Simulation summary

hybrid DFT (HSE06) gives Si_C near the nitrided SiO2/4H-SiC(11-20) interface (5.3 Å past interface 2 into 4H-SiC, position bonded to 4 silicon atoms) (remark: one site in one model; this method missed its lab check) a vertical level above valence band of 4H-SiC (charge +1 to 0) of 0.66 eV, a relaxation energy after the vertical transition (charge +1 to 0) of 0.41 eV, a vertical level above valence band of 4H-SiC (charge 0 to +1) of -0.08 eV, a relaxation energy after the vertical transition (charge 0 to +1) of 0.33 eV and a mass-weighted displacement ΔQ between the charge states (+1/0) of 0.9 amu^½ Å.